Calculated properties

When the (103) surface plane of MnCo5Al4 (P4/mmm, no. 123) is calculated with r2SCAN meta-GGA, the surface energy per unit area is 2.50 J/m².
When the (10-12) surface plane of Ta5N6 (P63/mcm, no. 193) is calculated with DFT (PBEsol), the surface energy per unit area is 2.21 J/m².
When the (001) surface of Mg2HfZr2 (I4/mmm) is calculated with r2SCAN meta-GGA, the surface energy per unit area is 0.84 J/m².
When the (11-1) surface plane of Mg3In2Se6 (C2/m, no. 12) is calculated with r2SCAN meta-GGA, the surface energy per unit area is 0.34 J/m².
We ran r2SCAN meta-GGA on the (111) surface plane of pyrite-type osmium diselenide and found that its surface energy per unit area is 1.54 J/m².
When the (111) surface plane of Heusler Co2ZrSn (Fm-3m, no. 225) is calculated with r2SCAN meta-GGA, the surface energy per unit area is 2.20 J/m².
We ran r²SCAN+rVV10 on the (141) surface plane of Na2CdS2 (Ibam, no. 72) and found that its surface energy per unit area is 0.49 J/m².
We ran r²SCAN+rVV10 on the (10-1) surface plane of Ba2TeO5 (C2/c, no. 15) and found that its surface energy per unit area is 0.82 J/m².
When the (114) surface of NaYMo2O8 (I-4) is calculated with r²SCAN+rVV10, the surface energy per unit area is 0.88 J/m².
When the (013) surface of WCoB (Pnma) (no spin) is calculated with r2SCAN meta-GGA, the surface energy per unit area is 3.72 J/m².
We ran r2SCAN meta-GGA on the (31-2) surface plane of ScZr4N4 (C2/m, no. 12) and found that its surface energy per unit area is 1.56 J/m².
When the (010) surface plane of Er2PtAu (Pmc21, no. 26) is calculated with r2SCAN meta-GGA, the surface energy per unit area is 1.28 J/m².
When the (101) surface of MgFeCo (Imma) is calculated with r2SCAN meta-GGA, the surface energy per unit area is 1.73 J/m².
When the (001) surface of Ba3Ga3Si (Imm2) is calculated with r2SCAN meta-GGA, the surface energy per unit area is 0.27 J/m².
When the (001) surface of tetragonal ZrOS (P4/nmm) is calculated with r²SCAN+rVV10, the surface energy per unit area is 0.70 J/m².
We ran r²SCAN+rVV10 on the (11-22) surface plane of LiPF6·3H2O (P63mc, no. 186) and found that its surface energy per unit area is 0.24 J/m².
We ran r2SCAN meta-GGA on the (001) surface plane of Fe2Ir (Cmcm, no. 63) and found that its surface energy per unit area is 2.47 J/m².
When the (201) surface of ScNi4As2 (P42/mnm) (no spin) is calculated with r2SCAN meta-GGA, the surface energy per unit area is 1.57 J/m².
We ran r²SCAN+rVV10 on the (001) surface plane of Ruddlesden–Popper Ba3Zr2O7 and found that its surface energy per unit area is 0.73 J/m².
We ran r2SCAN meta-GGA on the (100) surface plane of Mn2Ga3 (P4132, no. 213) and found that its surface energy per unit area is 1.15 J/m².
When the (010) surface plane of PrGaTe2 (Cmcm, no. 63) is calculated with r²SCAN+rVV10, the surface energy per unit area is 0.49 J/m².
When the (101) surface of CuPtO2 (Pmmm) is calculated with r2SCAN meta-GGA, the surface energy per unit area is 0.77 J/m².
When the (01-11) surface plane of SbTe2 (P-3m1, no. 164) is calculated with r²SCAN+rVV10, the surface energy per unit area is 0.29 J/m².
We ran r2SCAN meta-GGA on the (111) surface of Mo3Sb7 (Im-3m) and found that its surface energy per unit area is 0.91 J/m².